* Sr2Pb4TeSe5 (C2/m): HSE06 average distance between Te and its 6 nearest neighbours 3.212 Å, average distance between Se and its 6 nearest neighbours 3.124 Å
* X1-La2SiO5, substitutional bromine impurity at the oxygen site (site 4 of 5), substituted fraction x = 1/40: AM05 cell spin magnetic moment 1 μ_B, largest local magnetic moment (spin contribution) 0.309 μ_B
* LiRb2AsO4 (Cmc21), substitutional fluorine impurity at the oxygen site (site 3 of 3), substituted fraction x = 1/24: PBEsol (remark: doubtful: the cell isn't fully relaxed) calculated largest energy gap near the Fermi level 1.850 eV, calculated HOMO-LUMO energy gap ΔEHL 0.708 eV
* Ga3Al2Sb5 (C2): SOGGA calculated Eg^dir 0.643 eV; vs experimental value: Al0.4Ga0.6Sb (alloy, F-43m): band gap 1.16 eV (300 K, cast ingot, p-type 8.6e17 to 2.8e18 cm-3, optical)
* Ru3V, thin (111)-oriented layer, about 9 Å thick, with zinc in place of the outermost ruthenium: LDA workfunction 4.67 eV
* Pd4Pt3Hf (Immm): r2SCAN+SOC D(E) averaged from about 0.2 eV below to about 0.2 eV above EF 0.805 states/eV per atom
* SrSi6 (Cmcm), substitutional nickel impurity at the silicon site (site 2 of 3), substituted fraction x = 1/36: r2SCAN unit-cell edge length a 4.300 Å, cell length b 10.50 Å, c-axis lattice parameter 11.97 Å, average distance from the dopant site to its 4 nearest neighbors 2.225 Å, relative change in volume per atom 0.051 %
* CrMo3C4 (Imm2), (100) surface plane, thickness t = 7.1 Å: PBEsol surface formation energy 3.65 J/m²